Computed values

[r2SCAN] Ga₅Sc₆Zn (No. 65): formation energy from the elements = -0.6 eV/atom
[r2SCAN] As₃BiLa₂Pd₄ (No. 115): formation energy from the elements = -0.9 eV/atom
[r2SCAN] AgRhSn₄ (No. 140): formation energy from the elements = -0.1 eV/atom
[r2SCAN] Nb₂Ni₁₂P₇ (No. 174): formation energy from the elements = -0.6 eV/atom
[r2SCAN+rVV10] Ca2PuN2 (R-3m): formation energy from the elements = -1.2 eV/atom
[r2SCAN+rVV10] Ba₅PuS₆ (No. 12): formation energy from the elements = -2.3 eV/atom
[r2SCAN] YMoB3 (P21/m): formation energy from the elements = -0.7 eV/atom
[r2SCAN] CrAlGe (F222): formation energy from the elements = 0.0 eV/atom
[r2SCAN] Cs2SrPuO4 (P2/m): formation energy from the elements = -2.6 eV/atom
[r2SCAN+U+rVV10] Br₅ClTl₂V (No. 107): formation energy from the elements = -1.0 eV/atom
[r2SCAN] Sc3CoNi2 (P4/mmm): formation energy from the elements = -0.4 eV/atom
[r2SCAN] Heusler Co₂FeIn (No. 225): formation energy from the elements = 0.0 eV/atom
[r2SCAN+rVV10] AsBr₃K (No. 12): formation energy from the elements = -1.0 eV/atom
[r2SCAN] Cr₃Ni₅ (No. 65): formation energy from the elements = 0.0 eV/atom
[r2SCAN+rVV10] Tl2CeAg2S4 (C2/m): formation energy from the elements = -0.9 eV/atom
[r2SCAN] Ca6Zn2Ga (Immm): formation energy from the elements = -0.2 eV/atom
[r2SCAN+U] CuLaO₅SrTl (No. 99): formation energy from the elements = -2.2 eV/atom
[r2SCAN] CCr₆N (No. 2): formation energy from the elements = -0.1 eV/atom
[r2SCAN] PdRh₇ (No. 225): formation energy from the elements = 0.1 eV/atom
[r2SCAN+rVV10] Fr3LaBr6 (P42/m): formation energy from the elements = -2.1 eV/atom
[r2SCAN] Cu₄Sn₄Ti₃ (No. 71): formation energy from the elements = -0.1 eV/atom
[r2SCAN] Bi₂O₁₂Sm₂Ti₃ (No. 139): formation energy from the elements = -2.9 eV/atom
[r2SCAN+U+rVV10] Br₄FeH (No. 9): formation energy from the elements = -0.5 eV/atom
[r2SCAN] Au₄Ba₃Ca (No. 123): formation energy from the elements = -0.8 eV/atom
[r2SCAN] KPdPuS3 (Cmcm): formation energy from the elements = -1.4 eV/atom
[r2SCAN+rVV10] AuO₂PoRb₅ (No. 123): formation energy from the elements = -1.1 eV/atom
[r2SCAN] BaCa₂F₈Zn (No. 2): formation energy from the elements = -3.7 eV/atom
[r2SCAN] In₃Np (No. 221): formation energy from the elements = -0.4 eV/atom
[r2SCAN+rVV10] AsBaMgPSr (No. 36): formation energy from the elements = -1.2 eV/atom
[r2SCAN+rVV10] Ag₂Br₃ (No. 12): formation energy from the elements = -0.4 eV/atom
[r2SCAN] O₁₀Pu₄Zr (No. 166): formation energy from the elements = -3.6 eV/atom
[r2SCAN+U] CoCu₂La₃O₉ (No. 164): formation energy from the elements = -2.4 eV/atom